Within rev-vdW-DF2//r2SCAN+rVV10, the reaction tBuCOOH → C5H10O2(CH3)* (in which the surface's Si-C bond parts, with what it took from the surface in brackets; tBuCOOH = pivalic acid) on amorphous SiO2 with a methylated surface, used as a model of SiOCH, having 2.8 Si-CH3 and 1.4 OH per square nanometer (1.45 nm² cell) (remark: r2SCAN+rVV10 missed its lab check on barriers; one patch of a glass that a learned potential made; the slab may have a lower form) is found to have an activation barrier from the adsorbed state of 3.25 eV and an apparent barrier (transition state vs. separated reactants) of 2.43 eV.

The reaction SnCl4(g) + H* → SnCl3* + HCl(g) (exchange with a surface group; the two bonds swap partners) at a surface Si atom on Si(001)-(2×1)-H surface (2.36 nm² cell) was studied in r2SCAN+rVV10 (remark: not checked against measurements; a higher saddle may lie on the way; other bonds change too), where its activation energy from the adsorbed state equals 1.07 eV, its apparent activation energy (TS relative to the separated reactants) equals 0.70 eV, its reverse reaction barrier relative to the adsorbed product state equals 1.28 eV and its overall kinetic barrier for reaction and desorption (largest cumulative climb between any state and a later one) equals 1.07 eV.